First-principles data

According to DFT (r2SCAN), Rb2AuCuSe2 (C2/m) (-2% uniaxial strain along [001]) has a longest Rb bond length in the first coordination shell of 3.692 Å and an average transverse strain of 0.557 %.
According to DFT (r2SCAN), RbLi2InBr5Cl (P1) (at 4 GPa) has a longest Rb bond length in the first coordination shell of 3.240 Å and a change in cell volume of -17.06 %.
According to DFT (r2SCAN), Rb4AlGa3Si2Ge2 (Imm2, orthorhombic) (+2.4% uniaxial strain along [001]) has a longest Rb bond length in the first coordination shell of 4.322 Å and an average transverse strain of -0.356 %.
At the DFT (r2SCAN) level, RbAg2AuS2 (C2/m, monoclinic) (-0.8% biaxial strain in the (010) plane) shows a longest Rb bond length in the first coordination shell of 4.139 Å.
At the DFT (r2SCAN) level, CsRbAl2S4 (C2) (-3% uniaxial strain along [010]) shows a longest Rb bond length in the first coordination shell of 3.734 Å and an average transverse strain of 0.830 %.
At the DFT (r2SCAN) level, Rb2CuAgZn2Se4 (C2/m, monoclinic) (-0.8% uniaxial strain along [100]) shows a longest Rb bond length in the first coordination shell of 4.477 Å and an average transverse strain of 0.234 %.
According to DFT (r2SCAN), CsRb5Au2Br4 (C2/m, monoclinic) (-1% biaxial strain in the (001) plane) has a longest Rb bond length in the first coordination shell of 3.513 Å and a strain component in the direction normal to (001) of 1.207 %.
At the DFT (r2SCAN) level, Cs3RbCu2P2 (Pm, monoclinic) (-3.6% biaxial strain in the (100) plane) shows a longest Rb bond length in the first coordination shell of 4.169 Å.
According to DFT (r2SCAN), RbSnInBr4Cl2 (C2, monoclinic) (-1.6% biaxial strain in the (001) plane) has a longest Rb bond length in the first coordination shell of 3.494 Å and a strain component in the direction normal to (001) of 2.556 %.
According to DFT (r2SCAN), Rb2AcBiS4 (P2/m, monoclinic) (at 6 GPa) has a longest Rb bond length in the first coordination shell of 3.244 Å and a change in cell volume of -11.03 %.
At the DFT (r2SCAN) level, RbKCaSnO4 (P2/m, monoclinic) (+1.5% biaxial strain in the (001) plane) shows a longest Rb bond length in the first coordination shell of 2.958 Å and a strain component in the direction normal to (001) of -0.772 %.
At the DFT (r2SCAN) level, RbCa2Cl5 (Immm, orthorhombic) (at 4.5 GPa) shows a longest Rb bond length in the first coordination shell of 3.412 Å and a change in cell volume of -11.42 %.
According to DFT (r2SCAN), RbLi2BiBr3Cl3 (P1, triclinic) has a longest Rb bond length in the first coordination shell of 3.583 Å.
At the DFT (r2SCAN) level, Rb2SrCd2S4 (C2/m, monoclinic) (-1% biaxial strain in the (001) plane) shows a longest Rb bond length in the first coordination shell of 4.224 Å and a strain component in the direction normal to (001) of 0.548 %.
According to DFT (r2SCAN), RbK3N4F2 (Cm, monoclinic) (at 5 GPa) has a longest Rb bond length in the first coordination shell of 3.013 Å and a change in cell volume of -12.84 %.
At the DFT (r2SCAN) level, CsRb2InBr4 (P2/m) (+1.2% uniaxial strain along [010]) shows a longest Rb bond length in the first coordination shell of 3.538 Å and an average transverse strain of -0.453 %.